crystal & symmetry & system & theory & unoccupied surface-state depth (Ec − Ess) [eV] & isotropic surface stress f (tensile positive) [N/m] \\
\hline
NiInGaF6(11-20) slab & P312, trigonal & top layer F, then F & r2SCAN+U & 1.27 & 0.2 \\
β-Sn2P2O7 & P-1 & (010) surface, ending in Sn over O & r²SCAN & 0.72 & 0.5 \\
BaAl2Se4(001) slab & Cccm, orthorhombic & top layer half a plane of Ba, then Se & r2SCAN+rVV10 & 0.30 & -0.1 \\
Sr2ZnAsN(10-1) slab & P2_1/m, monoclinic & top layer As, then Sr & r²SCAN & 0.48 & -0.7 \\
Sr2CrTaO6(111) slab & Fm-3m, cubic & top layer half a plane of Cr, then SrO3 & r2SCAN+U & 0.89 & -1.6 \\
Gd2HfO5(001) slab & Cmcm, orthorhombic & top layer Gd, then O & r²SCAN & 1.18 & 1.1 \\
AgMgAlF6(10-10) slab & P-31c, trigonal & top layer Mg (out of MgAl), then 2 F, 2 F, Al (out of MgAl) and 2 F & r²SCAN & 0.27 & -0.2 \\
Hf2NiRuSb2(110) slab & I-42d, tetragonal & top layer Hf2NiRuSb2, then Hf2NiRuSb2 & r²SCAN & 0.30 & 1.6 \\
tellurium(IV) oxide (TeO2) & C2/c, monoclinic & (010)-oriented surface, top layer Te, then 2 O & r2SCAN+rVV10 & 0.11 & 0.1 \\
HfVF6(100) slab & Fm-3m, cubic & top layer half a plane of F, then HfVF4, 2 F and HfVF4 & r2SCAN+U & 0.61 & 0.3 \\
tellurium (Te) & R-3, rhombohedral & (11-20)-oriented surface, top layer Te, then Te and Te & r2SCAN+rVV10 & 0.22 & 0.2 \\
β-calcium orthosilicate(10-1) slab & P2_1/c, monoclinic & top layer 2 O, then O & r²SCAN & 1.01 & -0.2 \\
Ti2Pd2InBi & I-42d & (101) surface, ending in half a plane of Pd over TiBi, Pd and TiIn & r²SCAN & 0.16 & 1.6 \\
Rb3Mn2Cl7 & I4/mmm & (101) surface, ending in half a plane of Rb over Cl, Rb and Cl & r2SCAN+U+rVV10 & 0.16 & 0.2 \\
Ba3FeN3 & P63/m & (0001) surface, ending in Ba3FeN3 over Ba3FeN3 & r²SCAN & 0.24 & 1.0 \\
α-ruthenium tetraphosphide(001) slab & P2_1/c, monoclinic & top layer half a plane of P, then P & r²SCAN & 0.12 & 3.0 \\
Ba2BiTaO6(111) slab & C2/m, monoclinic & top layer O, then O and O & r²SCAN & 0.17 & 0.5 \\
CaIn2P2(0001) slab & P6_3/mmc, hexagonal & top layer In, then P & r²SCAN & 0.52 & -1.0 \\
tetragonal lanthanum oxide fluoride(001) slab & - & top layer half a plane of F, then La & r²SCAN & 0.27 & 0.5 \\
BaNiPdO4 & Imma & (110) surface, ending in half a plane of Ba over 2 O & r2SCAN+U & 0.76 & 1.6 \\
CuSi2P3 & Cc & (010) surface, ending in CuSiP2 over Si2P2 & r²SCAN & 0.43 & -0.4 \\
bismuth platinate pyrochlore(100) slab & - & top layer half a plane of Bi2Pt2, then O & r²SCAN & 0.36 & -1.4 \\
BaCr2(P2O7)2(01-1) slab & P-1, triclinic & top layer O (out of CrO), then Cr (out of CrO) and O & r2SCAN+U & 1.33 & 0.6 \\
CdAl4As4Se(11-20) slab & R3m, rhombohedral & top layer CdAl4As4Se, then CdAl4As4Se & r²SCAN & 0.46 & 0.7 \\
ordered AlAs0.5P0.5(112) slab & P-4m2, tetragonal & top layer Al2AsP, then Al2AsP & r²SCAN & 0.17 & 0.6 \\
Sr3Ta2O8(001) slab & C2/c, monoclinic & top layer half a plane of Sr, then O & r²SCAN & 0.46 & 0.3 \\
zinc-blende AlAs & F-43m & (110) surface, ending in AlAs over AlAs & r²SCAN & 0.49 & 0.6 \\
CaZn3(CO3)4(01-12) slab & R32, rhombohedral & top layer O, then O, ZnC, O and O & r²SCAN & 0.16 & 1.0 \\
Sr2ZnBiN(100) slab & P2_1/m, monoclinic & top layer N, then 2 Sr & r2SCAN+rVV10 & 0.12 & 1.0 \\
MgMo2O5(110) slab & Cmcm, orthorhombic & top layer 2 O, then O & r2SCAN+U & 0.27 & 0.9 \\
Ca5Si2N6(11-2) slab & C2/m, monoclinic & top layer Ca, then Ca2N2 & r²SCAN & 1.26 & 1.3 \\
clinopyroxene CaMnSi2O6(110) slab & - & top layer O, then Mn & r2SCAN+U & 0.45 & 1.9 \\